Calculated properties

1. Ti3Si5C8 (Cm, No. 8), P_Si (site 5 of 5), substituted fraction x = 1/10: DFT-r2SCAN cell parameter a 21.06 Å, length of lattice vector b 3.150 Å, lattice constant c 5.627 Å, doped-site bond distance d_avg, averaged over the 4 nearest neighbours 1.813 Å, per-atom volume change ΔV/V0 -0.561 %
2. Fe3PtPdNi11 (Pmm2), Al substituting for Fe (site 1 of 3), 1 in 6: DFT-r2SCAN cell parameter a 3.573 Å, length of lattice vector b 7.158 Å, lattice constant c 7.157 Å, doped-site bond distance d_avg, averaged over the 12 nearest neighbours 2.553 Å, per-atom volume change ΔV/V0 0.113 %
3. Sr2Pt4CuAl3 (P-4m2, No. 115), Zn_Al (4-fold site), substituted fraction x = 1/12: DFT-r2SCAN cell parameter a 4.346 Å, lattice constant c 10.23 Å, doped-site bond distance d_avg, averaged over the 4 nearest neighbours 2.616 Å, per-atom volume change ΔV/V0 -0.051 %
4. Ti3MoN4 (C2/m, No. 12): DFT-r2SCAN cell parameter a 5.183 Å, length of lattice vector b 2.996 Å, lattice constant c 10.10 Å, D_calc 6.355 g cm⁻³, mean distance to the closest neighbouring atom 2.115 Å, mean nearest-neighbour (NN) distance of titanium for a coordination number of 6 2.111 Å
5. Ta2AlC MAX phase, Re_Al, substituted fraction x = 1/8: DFT-r2SCAN cell parameter a 3.074 Å, lattice constant c 13.96 Å, doped-site bond distance d_avg, averaged over the 12 nearest neighbours 2.957 Å, per-atom volume change ΔV/V0 -0.032 %
6. Ag2MnSnS4 (I-42m, No. 121): DFT-r2SCAN cell parameter a 5.614 Å, lattice constant c 11.97 Å
7. Mg2PdGa3 (P6_3/mmc, No. 194): DFT-r2SCAN cell parameter a 5.229 Å, lattice constant c 8.497 Å, D_calc 6.011 g cm⁻³, mean distance to the closest neighbouring atom 2.730 Å, smallest interatomic separation 2.572 Å
8. Ca2RuZn3 (R-3m, No. 166), La_Ca, substituted fraction x = 1/8: DFT-PBEsol cell parameter a 5.388 Å, lattice constant c 13.07 Å, doped-site bond distance d_avg, averaged over the 16 nearest neighbours 3.204 Å, per-atom volume change ΔV/V0 0.616 %
9. nine-layer rhombohedral BaRuO3: DFT-r2SCAN cell parameter a 5.751 Å, lattice constant c 21.55 Å; vs measured: a = 5.747, c = 21.602 Å (9R)
10. AgGa6Sn (P4/mmm), Cu substituting for Ag, 1 in 4: DFT-r2SCAN cell parameter a 4.266 Å, lattice constant c 8.275 Å, doped-site bond distance d_avg, averaged over the 12 nearest neighbours 2.848 Å, per-atom volume change ΔV/V0 -1.225 %
11. Y4AsSe3 (Pm-3m, No. 221), P_Se, substituted fraction x = 1/12: DFT-r2SCAN cell parameter a 5.770 Å, doped-site bond distance d_avg, averaged over the 6 nearest neighbours 2.768 Å, per-atom volume change ΔV/V0 -0.168 %
12. permingeatite (Cu3SbSe4), Ca_Sb, substituted fraction x = 1/4: DFT-r2SCAN cell parameter a 5.660 Å, lattice constant c 11.38 Å, doped-site bond distance d_avg, averaged over the 4 nearest neighbours 2.781 Å, per-atom volume change ΔV/V0 0.645 %
13. Ta2RuPt (I4/mmm, No. 139): DFT-r2SCAN cell parameter a 4.068 Å, lattice constant c 7.699 Å
14. TiNbCo4 (C2/m, No. 12): DFT-PBEsol cell parameter a 8.087 Å, length of lattice vector b 4.669 Å, lattice constant c 8.084 Å
15. Zn3Ga2Ge3N8 (P-4): DFT-r2SCAN cell parameter a 4.532 Å, lattice constant c 8.858 Å
16. ZrTa4Nb3N8 (P3m1, No. 156), S_N (site 6 of 8), dopant: S, 3.12%: DFT-r2SCAN cell parameter a 2.992 Å, lattice constant c 22.55 Å, doped-site bond distance d_avg, averaged over the 6 nearest neighbours 2.347 Å, per-atom volume change ΔV/V0 1.465 %